Simulation summary

delafossite PdCoO2 [R-3m] (+1.5% uniaxial strain along [1-100]) was studied in HISS, where its volume equals 10.2 Å³ per atom.
B2NP [P-4m2] was studied in GGA-PBEsol, where its volume equals 8.6 Å³ per atom.
RuPtGa2 [P4/mmm] was studied in vdW-DF3-opt1, where its volume equals 14.0 Å³ per atom.
Within r²SCAN, Cs2AsBr5 [I4mm] is found to have a volume of 40.3 Å³ per atom.